Calculated properties

Formula  Symmetry  System  Theory  Shortest B–B distance [Å]  Closest B···N contact [Å]  Closest B···Zr contact [Å]  Shortest N–N distance [Å]  Closest N···Zr contact [Å]  Shortest Zr–Zr distance [Å]
ZrN  Fm-3m  randomly placed B atoms on N sites, 2.9 per 100 lattice sites, or 6% of the N sites  PBEsol  3.24  3.22  2.29  3.16  2.26  3.19